Calculated properties

[detailed balance with unit sticking on r²SCAN+rVV10//rev-vdW-DF2] C2H6 adsorbed on Mo(321) (remark: the same calculation in rev-vdW-DF2 missed its lab check on binding energies): log10 of the desorption rate constant in s⁻¹ (200 °C) = 9.6, log10 of the desorption rate constant in s⁻¹ (300 °C) = 10.5, log10 of the desorption rate constant in s⁻¹ (400 °C) = 11.0
[detailed balance with unit sticking on rev-vdW-DF2] SiI2(CH3)2 on the (111) surface of copper (remark: this method missed its lab check on binding energies): log10 of the desorption rate constant in s⁻¹ (200 °C) = 9.4, log10 of the desorption rate constant in s⁻¹ (300 °C) = 10.6, log10 of the desorption rate constant in s⁻¹ (400 °C) = 11.4
[detailed balance with unit sticking on optB88-vdW//rev-vdW-DF2] Al(CH3CH(CH2)CH3)2Cp adsorbed on Al-terminated Al3Ti(110) (remark: the same calculation in rev-vdW-DF2 missed its lab check on binding energies): log10 of the desorption rate constant in s⁻¹ (200 °C) = 8.5, log10 of the desorption rate constant in s⁻¹ (300 °C) = 10.2, log10 of the desorption rate constant in s⁻¹ (400 °C) = 11.4
[detailed balance with unit sticking on r²SCAN+rVV10//rev-vdW-DF2] SiHCl3 on (131)-oriented C54 TiSi2 with a mixed Si/Ti terminating layer (crystal axes chosen so that a < b < c) (remark: the same calculation in rev-vdW-DF2 missed its lab check on binding energies): log10 of the desorption rate constant in s⁻¹ (200 °C) = 6.3, log10 of the desorption rate constant in s⁻¹ (300 °C) = 8.0, log10 of the desorption rate constant in s⁻¹ (400 °C) = 9.1